Relaxed structures from a DFT study of the gas-phase protolysis Rh(CH2CHCHCH2)Cp + PH3 → Rh(CH2CHCHCH2)(PH2) + CpH

They can include metastable forms and fragments. Learned potentials proposed many of the starting structures.

A free molecule (4 C, 8 H, 1 P and 1 Rh atoms, singlet), relaxed in ωB97X-D3(BJ):
14
pbc="F F F"
Rh 0.186 0.722 -0.457
C 1.11 -1.114 -1.334
H 1.847 -1.312 -0.55
H 1.49 -1.161 -2.358
C -0.262 -1.278 -1.129
H -0.926 -1.409 -1.99
C -0.877 -0.937 0.13
H -1.968 -0.903 0.187
C -0.061 -0.474 1.207
H -0.572 -0.08 2.089
H 0.912 -0.934 1.419
P 0.144 2.695 0.572
H -0.023 2.725 1.975
H -0.999 3.46 0.239

The products' complex (9 C, 14 H, 1 P and 1 Rh atoms, singlet), relaxed in ωB97X-D3(BJ):
25
pbc="F F F"
Rh -0.064 0.144 -0.071
C -1.291 1.241 -1.459
H -2.267 0.831 -1.735
H -0.662 1.518 -2.308
C -1.204 1.967 -0.236
H -2.079 2.119 0.403
C 0.093 2.268 0.277
H 0.186 2.643 1.3
C 1.225 1.817 -0.461
H 1.266 1.949 -1.544
H 2.199 1.853 0.035
C -1.065 -1.747 0.425
H -1.913 -2.146 -0.135
C 0.256 -2.483 0.6
H 0.191 -3.328 1.315
C 1.022 -1.288 1.154
H 2.105 -1.269 1.287
C 0.129 -0.518 1.955
H 0.394 0.196 2.736
C -1.201 -0.81 1.485
H -2.124 -0.35 1.841
P 0.853 -0.933 -2.001
H 2.229 -0.977 -1.639
H 1.059 0.169 -2.876
H 0.662 -2.865 -0.347
